Compound	Space group	Case	Functional	Remark	Result
Pt	-	-	SCAN	-	density of states within about 0.4 eV of the Fermi level 1.475 states/eV per atom
Ni₇PdGe₄	Pm	-	SOGGA	-	density of states within about 0.4 eV of the Fermi level 0.466 states/eV per atom
Al₃Ru₆NbTi₂	C2/m	-	r2SCAN+D3(BJ)-ATM+SOC	-	density of states within about 0.4 eV of the Fermi level 0.668 states/eV per atom
CoPtO₂ delafossite	-	Be_Pt, 1-in-7 replacement	r2SCAN+rVV10	-	density of states within about 0.4 eV of the Fermi level 0.102 states/eV per atom
Mo₆VNb	P4/mmm	-	LDA	-	density of states within about 0.4 eV of the Fermi level 0.562 states/eV per atom
TaWSe2Te2	P3m1	S substituting for Se (site 2 of 4), 1 in 12	HSE06	-	density of states within about 0.4 eV of the Fermi level 0.332 states/eV per atom
PtIrZr₂Si₂	Pmn2₁	-	r2SCAN+rVV10+SOC	-	density of states within about 0.4 eV of the Fermi level 0.451 states/eV per atom
PdCuTe4	P2/m	neutral Pd vacancy, 24-atom cell	r2SCAN	doubtful: the cells may differ in a second way, such as a distortion that only some of them made, so their differences needn't come from the stated change	density of states within about 0.4 eV of the Fermi level 0.473 states/eV per atom
TiNb15	Pm-3m	neutral Nb vacancy (site 2 of 4), 32-atom cell	HSE06	-	density of states within about 0.4 eV of the Fermi level 1.060 states/eV per atom
AlPt₃	P4/mbm	Ga_Pt (site 2 of 3), 1-in-24 replacement	OFR2	-	density of states within about 0.4 eV of the Fermi level 0.438 states/eV per atom
cubic NbBaO₃	-	Zn_Nb, 1-in-8 replacement	HSE06	doubtful	density of states within about 0.4 eV of the Fermi level 0.137 states/eV per atom
Ca2Ga2Al5	P4/mmm	Si substituting for Ga, 1 in 8	TM	-	density of states within about 0.4 eV of the Fermi level 0.331 states/eV per atom
SnTiZr	P4/nmm	Ta_Zr, 1-in-8 replacement	r2SCAN	-	density of states within about 0.4 eV of the Fermi level 0.860 states/eV per atom
Pd₆PtSc	P4/mmm	V_Pt (q = 0), cell size N_atoms = 32	r2SCAN	-	density of states within about 0.4 eV of the Fermi level 1.058 states/eV per atom
Sc2Mn3Ge	P63/mmc	-	HSE06	-	density of states within about 0.4 eV of the Fermi level 0.482 states/eV per atom
L12 Rh₃Ta	Pm-3m	Pt_Ta, 1-in-8 replacement	v2-sregTM	-	density of states within about 0.4 eV of the Fermi level 0.778 states/eV per atom
ordered Sn₀.₁₈₇₅Ge₀.₈₁₂₅	Cm	-	PBEsol	-	density of states within about 0.4 eV of the Fermi level 0.130 states/eV per atom
Ni₃Ir	P4/mmm	In_Ir, 1-in-8 replacement	r2SCAN+rVV10	-	density of states within about 0.4 eV of the Fermi level 1.155 states/eV per atom; spin polarisation near the Fermi level -46.67 %; net spin moment of the cell 21.97 μB; largest spin moment on one atom 0.890 μB
Y₄SiGeS₂	I-4m2	As_Ge, 1-in-4 replacement	WC	-	density of states within about 0.4 eV of the Fermi level 0.208 states/eV per atom
WMo5C3	Cm	neutral Mo vacancy (site 4 of 5), 36-atom cell	r2SCAN	-	density of states within about 0.4 eV of the Fermi level 0.474 states/eV per atom
Ni₃Nb₂Si Laves phase	-	V_Si (q = 0), cell size N_atoms = 36	r2SCAN	doubtful: the average over energy may be far from the value at the Fermi level itself, and can even change the other way	density of states within about 0.4 eV of the Fermi level 1.169 states/eV per atom
spinel VMg₂O₄	-	-	r2SCAN+rVV10	-	density of states within about 0.4 eV of the Fermi level 0.365 states/eV per atom; spin polarisation near the Fermi level 100 %; largest spin moment on one atom 0.864 μB
Sn₃Ge₈Si₃	P1	In_Si (next to 4 Ge), 1-in-6 replacement	LDA	-	density of states within about 0.4 eV of the Fermi level 0.121 states/eV per atom
WC-type RuB	-	Ag_Ru, 1-in-18 replacement	MS1	-	density of states within about 0.4 eV of the Fermi level 0.324 states/eV per atom
Pd3NiSi4	Pm	Ga substituting for Si (site 2 of 4), 1 in 16	LDA	-	density of states within about 0.4 eV of the Fermi level 0.283 states/eV per atom
Ru2IrCo2	Cm	-	LDA	-	density of states within about 0.4 eV of the Fermi level 1.383 states/eV per atom; spin polarisation near the Fermi level -3.11 %; largest spin moment on one atom 0.914 μB
RhZrAs	Pnma	Cu_Rh, 25% Cu substitution	LDA	-	density of states within about 0.4 eV of the Fermi level 0.462 states/eV per atom
AlIrMo₄Nb₂	Pm	-	PBEsol	-	density of states within about 0.4 eV of the Fermi level 0.976 states/eV per atom
TiInTl₂Cl₆	R-3	-	PBEsol	-	density of states within about 0.4 eV of the Fermi level 0.409 states/eV per atom; spin polarisation near the Fermi level 95.83 %; largest spin moment on one atom 0.823 μB
MnLaNP	P4/nmm	Hf_La, 1-in-8 replacement	HISS	-	density of states within about 0.4 eV of the Fermi level 0.134 states/eV per atom; spin polarisation near the Fermi level 32.84 %; net spin moment of the cell 30.57 μB; largest spin moment on one atom 4.073 μB
TiAl3-type InPd₃	-	Lu_Pd (site 1 of 2), 16.7% Lu substitution	WC	-	density of states within about 0.4 eV of the Fermi level 0.406 states/eV per atom
Cu₂Lu₂O₅	C2/m	-	WC	-	density of states within about 0.4 eV of the Fermi level 0.240 states/eV per atom